Calculated properties

mBEEF predicts that the neutral point defect Li_i in TlNiGaF6 in P312, no. 149 (27-atom cell, from the pure elements) (remark: doubtful: it includes the strain energy of another functional's geometry) has a formation energy of -1.10 eV. MS-B86bl gives a neutral Hf vacancy in Hf2MnIr in Fm-3m (32-atom cell, from the pure elements) (remark: doubtful: it includes the strain energy of another functional's geometry) a formation energy of 4.59 eV. WC gives the neutral point defect Va_Ge (site 2 of 2) in La8Ge5Te in I-4, no. 82 (28-atom cell, from the pure elements) (remark: doubtful: it includes the strain energy of another functional's geometry) a formation energy of 2.99 eV. HSE06 predicts that the neutral point defect Si_i in SnSi3 in P3m1, no. 156 (48-atom cell, Si-rich) (remark: doubtful: it includes the strain energy of another functional's geometry) has a formation energy of 2.71 eV. MACE-MPA-0 (machine-learned potential) gives the neutral point defect Mn_Co in MnFeCoNi in I-4m2, no. 119 (32-atom cell, from the pure elements) a formation energy of 0.27 eV. r2SCAN gives a neutral Pb vacancy (next to 3 S and 3 Se) in Mg2Pb3S4Se in C2/m (30-atom cell, from the pure elements) a formation energy of 2.04 eV. BEEF-vdW predicts that the neutral point defect Va_Zn in BaRh2Zn in R3m, no. 160 (32-atom cell, from the pure elements) (remark: doubtful: it includes the strain energy of another functional's geometry) has a formation energy of 1.52 eV. PET-OMat-S (machine-learned potential) predicts that the neutral point defect Va_Br (site 3 of 4) in technetium tribromide in Pmmn, no. 59 (32-atom cell, Br-rich) (remark: doubtful: it includes the strain energy of another functional's geometry) has a formation energy of 2.16 eV. TM gives the neutral point defect Va_Nb in TaNbAl2 in P4/mmm, no. 123 (32-atom cell, from the pure elements) a formation energy of 2.11 eV. r2SCAN gives a neutral Sn interstitial in CaSnO3 in P21/c (40-atom cell, from the pure elements) (remark: doubtful: it includes the strain energy of another functional's geometry) a formation energy of 6.13 eV. PET-MAD-S 1.6 (machine-learned potential) predicts that the neutral point defect Va_Pd (next to 3 Cu, 2 In and 7 Pd) in Pd4CuIn in C2/m, no. 12 (36-atom cell, from the pure elements) has a formation energy of 1.24 eV. N12 gives the neutral point defect Va_W in Ta2WRu in Fm-3m, no. 225 (32-atom cell, from the pure elements) a formation energy of 2.02 eV. PBEsol predicts that the neutral point defect Va_Al (site 2 of 4) in Ga4Al4N7P in Cm, no. 8 (32-atom cell, from the pure elements) (remark: doubtful: a label or description may not fit the structure that was computed) has a formation energy of 2.84 eV. r2SCAN gives the neutral point defect Zn_Te (site 5 of 5) in Zn6SeTe5 in Pm, no. 6 (24-atom cell, from the pure elements) a formation energy of 3.59 eV. r2SCAN predicts that the neutral point defect Va_Ba (next to 3 Au) in Ba8Au5Ag in I-4, no. 82 (28-atom cell, from the pure elements) has a formation energy of 1.15 eV. r2SCAN gives the neutral point defect Va_Cu in Pd6AuCu2Sn3 in Pmmm, no. 47 (24-atom cell, from the pure elements) a formation energy of 0.35 eV.